{"compound": "(100) surface of Si0.5Ge0.5 in the 2×1 reconstruction with one F at each end of every dimer", "system": "etch step (*Ge)(*Si)GeF2 + HF(g) → (*Si)GeF3 + *GeH (HF breaking the Ge-Ge back bond; once the site has reacted with 1 F2), at the Ge that starts bonded to F at 1.72, F at 1.78, Si at 2.40 and Ge at 2.43 Å, whose 2.43 Å bond breaks, 1.22 nm² cell", "method": "r2SCAN+rVV10", "remark": "one random arrangement of the alloy", "Ge-F distance at the transition state (a bond that the reaction forms) [Å]": 1.90, "Ge-H distance at the transition state (a bond that the reaction forms) [Å]": 1.80, "fluorine–hydrogen separation in the transition state for the bond that breaks [Å]": 1.18, "TS bond distance of the Ge–Ge bond cleaved in the reaction [Å]": 3.01, "lower limit of the transition-state imaginary vibrational frequency [cm⁻¹]": 754}